{"formula": "SrGeTeO6", "sg": "P312, #149", "xc": "r2SCAN", "magnetic moment [μB per atom]": 0.00}
{"formula": "IrLi6KO6", "sg": "R-3m, #166", "xc": "r2SCAN", "remark": "the magnetic order is undecided", "magnetic moment [μB per atom]": 0.14}
{"formula": "MnNa2S3", "sg": "C2/m, #12", "xc": "r2SCAN", "magnetic moment [μB per atom]": 0.00}
{"formula": "TcFeSr2O6", "sg": "I4/m, #87", "xc": "r²SCAN+U", "magnetic moment [μB per atom]": 0.30}
{"formula": "InNaF4", "sg": "Cmmm, #65", "xc": "HSE06", "magnetic moment [μB per atom]": 0.00}
{"formula": "Ni3Se4O10Cl2", "sg": "C2/m, #12", "xc": "r²SCAN+U", "magnetic moment [μB per atom]": 0.11}
{"formula": "CsRbPt", "sg": "P63/mmc", "xc": "PBE", "magnetic moment [μB per atom]": 0.00}
{"formula": "CuCa2Si3", "sg": "Fmmm, #69", "xc": "PBE", "magnetic moment [μB per atom]": 0.00}
{"formula": "FeTlF6", "sg": "P-31c, #163", "xc": "r²SCAN+U", "magnetic moment [μB per atom]": 0.00}
{"formula": "Nb3RbO4F2", "sg": "C2, #5", "xc": "r2SCAN", "magnetic moment [μB per atom]": 0.00}
{"formula": "ordered Hf0.5Zr0.5Co2", "sg": "F-43m, #216", "xc": "r2SCAN", "magnetic moment [μB per atom]": 0.68}
{"formula": "CuAuI4", "sg": "P2/c", "xc": "HSE06", "magnetic moment [μB per atom]": 0.00}
{"formula": "CuAgCs2F6", "sg": "P4_2/mnm, #136", "xc": "r2SCAN", "magnetic moment [μB per atom]": 0.00}
{"formula": "Na4O3H2", "sg": "Pbam, #55", "xc": "r²SCAN+rVV10", "magnetic moment [μB per atom]": 0.00}
{"formula": "W2Hf2C3N", "sg": "P6_3/mmc, #194", "xc": "PBE", "magnetic moment [μB per atom]": 0.00}
{"formula": "Tl2CsF3", "sg": "P-3m1, #164", "xc": "r2SCAN", "magnetic moment [μB per atom]": 0.00}